At the PBEsol level, the band of the bend of CH bonded to two C and Hf (mixed with the C-C stretch of CH bonded to two C and Hf; the 3rd highest in wavenumber of 7 such; 3 modes per cell) at the reacting site after the step O-H* + Hf(MeCp)2Me(OMe) → O-Hf(MeCp)Me(OMe)* + MeCpH on α-cristobalite SiO$_2$(101) surface with 4.9 single silanol groups per nm² (A$_{cell}$ = 1.6 nm²) (remark: not checked against measurements; the product may have lower forms; rough, from few k-points) shows an in-plane IR intensity per cell (x + y) of 17 km/mol.